According to RPBE on rescaled r2SCAN geometries, a freestanding (110) thin film (t = 2.95 nm) of RhAl (space group Pm$\bar{3}$m, No. 221) (14 atomic layers, 300 K, current along [001]) (remark: not checked against measurements) has a ballistic conductance per unit width of 19.1 G₀/nm, a Sharvin conductance per unit cross section G$_{Sh}$/A of 0.495 ×10¹⁵ S/m², a ratio of ballistic conductance per cross-sectional area to that of the bulk of 1.03 and a (σ/τ)/(σ/τ)_bulk at equal constant τ of 0.885. According to RPBE on rescaled r2SCAN geometries, a free-standing 0.69 nm thick (111) film of Al (space group Fm-3m) (3 atomic layers, 300 K, current along [10-1]) (remark: not checked against measurements) has a width-normalized ballistic conductance at ΔE$_F$ = -0.2 eV of 10.3 G₀/nm, a width-normalized ballistic conductance at ΔE$_F$ = -0.1 eV of 10.0 G₀/nm, a width-normalized ballistic conductance at ΔE$_F$ = +0.1 eV of 11.1 G₀/nm and a width-normalized ballistic conductance at ΔE$_F$ = +0.2 eV of 10.9 G₀/nm. According to RPBE on rescaled r2SCAN geometries, a free-standing 1.17 nm thick (010) film of NiSi (space group Pnma) (7 atomic layers, with 3.5 N atoms/nm² adsorbed in an ordered layer on the top face, 300 K, current along [001]) (remark: not checked against measurements) has a ballistic conductance per unit width of 4.32 G₀/nm, a Sharvin conductance per unit cross section G$_{Sh}$/A of 0.282 ×10¹⁵ S/m², a ratio of ballistic conductance per cross-sectional area to that of the bulk of 0.576, a (σ/τ)/(σ/τ)_bulk at equal constant τ of 0.296 and a ballistic conductance relative to the clean film along the same crystal direction of 0.635. At the r²SCAN level, a freestanding (001) thin film (t = 1.07 nm) of Al$_3$Ti (space group I4/mmm, No. 139) (D022 structure, 5 atomic layers, both faces Al-terminated, 300 K, current along [110]) (remark: not checked against measurements) shows a width-normalized ballistic conductance at ΔE$_F$ = -0.2 eV of 5.39 G₀/nm, a width-normalized ballistic conductance at ΔE$_F$ = -0.1 eV of 5.51 G₀/nm, a width-normalized ballistic conductance at ΔE$_F$ = +0.1 eV of 4.89 G₀/nm and a width-normalized ballistic conductance at ΔE$_F$ = +0.2 eV of 4.76 G₀/nm. According to PBEsol + non-self-consistent spin-orbit coupling on rescaled r2SCAN geometries, a free-standing 1.49 nm thick (0001) film of Ru (space group P63/mmc) (7 atomic layers, 300 K, current along [11-20]) (remark: not checked against measurements) has a ballistic conductance per unit width of 30.9 G₀/nm, a Sharvin conductance per unit cross section G$_{Sh}$/A of 1.61 ×10¹⁵ S/m², a ratio of ballistic conductance per cross-sectional area to that of the bulk of 1.11 and a (σ/τ)/(σ/τ)_bulk at equal constant τ of 0.915. At the PBEsol on rescaled r2SCAN geometries level, a freestanding (010) thin film (t = 0.54 nm) of PtSi (space group Pnma, No. 62) (3 atomic layers, 300 K, current along [001]) (remark: not checked against measurements) shows a width-normalized ballistic conductance at ΔE$_F$ = -0.2 eV of 3.38 G₀/nm, a width-normalized ballistic conductance at ΔE$_F$ = -0.1 eV of 3.35 G₀/nm, a width-normalized ballistic conductance at ΔE$_F$ = +0.1 eV of 3.08 G₀/nm and a width-normalized ballistic conductance at ΔE$_F$ = +0.2 eV of 3.23 G₀/nm. According to RPBE on rescaled r2SCAN geometries, a free-standing 1.14 nm thick (110) film of Cu (space group Fm-3m) (9 atomic layers, 300 K, current along [001]) (remark: not checked against measurements) has a width-normalized ballistic conductance at ΔE$_F$ = -0.2 eV of 13.2 G₀/nm, a width-normalized ballistic conductance at ΔE$_F$ = -0.1 eV of 13.3 G₀/nm, a width-normalized ballistic conductance at ΔE$_F$ = +0.1 eV of 13.6 G₀/nm and a width-normalized ballistic conductance at ΔE$_F$ = +0.2 eV of 13.8 G₀/nm. At the RPBE on rescaled r2SCAN geometries level, a freestanding (001) thin film (t = 1.76 nm) of TaAs (space group I4$_1$md, No. 109) (12 atomic layers, unlike faces with the top one Ta-terminated, 300 K, current along the less conductive in-plane <100> axis) (remark: not checked against measurements) shows a width-normalized ballistic conductance at ΔE$_F$ = -0.2 eV of 8.41 G₀/nm, a width-normalized ballistic conductance at ΔE$_F$ = -0.1 eV of 7.26 G₀/nm, a width-normalized ballistic conductance at ΔE$_F$ = +0.1 eV of 4.46 G₀/nm and a width-normalized ballistic conductance at ΔE$_F$ = +0.2 eV of 3.74 G₀/nm.